Simulation summary

short-circuited Pd/PbZr0.5Ti0.5O3/Pd heterostructure (tetragonal P4mm film, all layers (001)-oriented), 17 cation planes thick, ending in PbO, ordered alloy, fcc Pd strained to fit the film, single domain, planes counted from the interface that the polarization points away from by r²SCAN+rVV10 (remark: not checked against measurements; an interface reacted) -> layer-projected DOS at the Fermi energy, cation layer 7 3.2e-06 per eV per cation, layer-projected DOS at the Fermi energy, cation layer 8 2.3e-06 per eV per cation, layer-projected DOS at the Fermi energy, cation layer 9 1.9e-06 per eV per cation, layer-projected DOS at the Fermi energy, cation layer 10 2.7e-06 per eV per cation, layer-projected DOS at the Fermi energy, cation layer 11 1.5e-05 per eV per cation, layer-projected DOS at the Fermi energy, cation layer 12 4.5e-05 per eV per cation
monoclinic HfO2, Fe at an interstitial site (Fe_i), lowest-energy configuration for each charge state by hybrid DFT (HSE06) (remark: not checked against measurements) -> Ω_rel for q = +3 with EF at the valence-band maximum 7.8 Å³, relaxation volume of the defect with charge +3, electron chemical potential at the CBM 8.0 Å³